| Formula | Space group | Method | Remark | Result |
|---|---|---|---|---|
| Ca5Zn2Bi | I4/mcm | r2SCAN | - | log moment slope with log volume -0.73; hydrostatic bulk modulus 31.1 GPa |
| Zn₂ScY₃ | P4/mmm, tetragonal | r2SCAN | - | colour CIELAB (L*) 75; colour CIELAB (a*) -2; colour CIELAB (b*) 0.00; colour CIELAB (C*) 2 |
| Zn₃Pt₄V | P4/mmm, tetragonal | r2SCAN | metallic, and in good metals electrons carry most of the heat | bulk over shear modulus 2.43; longitudinal sound speed 4.55 km/s; transverse sound speed 2.35 km/s; mean sound speed 2.63 km/s; Debye temperature 323 K; minimum lattice thermal conductivity 0.88 W/(m K) |
| Pt3CuB | C2/m | r2SCAN | - | width of hyperbolic range 0.00 eV; mean interband ε2 from 800 to 2500 nm 42 |
| MoTl₃Cl₇ | Cm, monoclinic | r2SCAN+U+rVV10 | - | volume 30.1 Å³/atom |
| Zn₃AuCu | P2₁/m, monoclinic | r2SCAN | - | mean Bader basin volume (Cu) 13.0 Å³; mean Bader basin volume (Au) 20.9 Å³; mean Bader basin volume (Zn) 12.8 Å³ |
| PtFeV₂N | P4/mmm, tetragonal | r2SCAN | - | log moment slope with log volume 2.39; hydrostatic bulk modulus 207 GPa |
| SnNb₄C₂N | P-6m2, hexagonal | r2SCAN | - | bulk modulus 214 GPa |
| Rh₆Ti₅Hf | Immm, orthorhombic | r2SCAN | - | bulk modulus 199 GPa |
| Mg4In4Ga | I4/mmm | r2SCAN | - | unscreened plasma energy of free electrons 7.50 eV; least unscreened plasma energy over polarisations 7.38 eV; lowest plasmon 11.64 eV; plasmonic quality −ε1/ε2 at 633 nm 2.2; sunlight absorbed by an opaque piece 12 %; daylight through a 10 nm film 15 % |
| Au₃La₂Ge | Fmmm, orthorhombic | r2SCAN | - | colour CIELAB (L*) 75; colour CIELAB (a*) -2; colour CIELAB (b*) 8; colour CIELAB (C*) 8 |
| PuRbGeS₃ | P2₁/m, monoclinic | r2SCAN+rVV10 | - | site moments (Pu) 4.70 μB |